MgCo4Ge6 (I-42m), (001) surface, 8.6 Å film
functional: r²SCAN
average distance from each atom to its closest neighbor: 2.352 Å
distance between the top and bottom atomic planes of the slab: 8.126 Å
shortest interatomic contact: 2.251 Å

Sr2P (R-3m), (11-20) surface, 8.8 Å film
functional: r²SCAN
average distance from each atom to its closest neighbor: 2.893 Å
distance between the top and bottom atomic planes of the slab: 6.466 Å
shortest interatomic contact: 2.835 Å

VMoN2(11-20) (P-6m2, #187), slab thickness = 7.0 Å
functional: r²SCAN
average distance from each atom to its closest neighbor: 2.025 Å
distance between the top and bottom atomic planes of the slab: 5.440 Å
shortest interatomic contact: 1.926 Å

NaAsS2(001) (C2/c, #15), slab thickness = 13.7 Å
functional: HSE
average distance from each atom to its closest neighbor: 2.393 Å
distance between the top and bottom atomic planes of the slab: 11.23 Å
shortest interatomic contact: 2.165 Å

Ti4C (R-3m), (10-11) surface, 10.3 Å film
functional: r²SCAN
average distance from each atom to its closest neighbor: 2.337 Å
distance between the top and bottom atomic planes of the slab: 9.326 Å
shortest interatomic contact: 2.024 Å

Hf2O(001) (Pnnm, #58), slab thickness = 7.9 Å
functional: r²SCAN
average distance from each atom to its closest neighbor: 2.177 Å
distance between the top and bottom atomic planes of the slab: 6.075 Å
shortest interatomic contact: 2.117 Å

Cu2CdGeS4(100) (I-42m, #121), slab thickness = 10.9 Å
functional: r²SCAN
average distance from each atom to its closest neighbor: 2.249 Å
distance between the top and bottom atomic planes of the slab: 11.03 Å
shortest interatomic contact: 2.148 Å

Cs3Rb2I5 (C2/m), (100) surface, 7.6 Å film
functional: HSE
average distance from each atom to its closest neighbor: 3.584 Å
distance between the top and bottom atomic planes of the slab: 6.030 Å
shortest interatomic contact: 3.462 Å

SrCaZn2Si2(11-20) (P-3m1, #164), slab thickness = 8.4 Å
functional: r²SCAN
average distance from each atom to its closest neighbor: 2.607 Å
distance between the top and bottom atomic planes of the slab: 6.516 Å
shortest interatomic contact: 2.325 Å

InGa4AlSb6(010) (Cm, #8), slab thickness = 19.6 Å
functional: HSE
average distance from each atom to its closest neighbor: 2.660 Å
distance between the top and bottom atomic planes of the slab: 18.31 Å
shortest interatomic contact: 2.605 Å

HfN (P63/mmc), (10-10) surface, 10.8 Å film
functional: r²SCAN
average distance from each atom to its closest neighbor: 2.216 Å
distance between the top and bottom atomic planes of the slab: 9.513 Å
shortest interatomic contact: 2.170 Å

Sr2UCu2S5(010) (C2/m, #12), slab thickness = 3.9 Å
functional: GGA-PBEsol
average distance from each atom to its closest neighbor: 2.357 Å
distance between the top and bottom atomic planes of the slab: 4.521 Å
shortest interatomic contact: 2.180 Å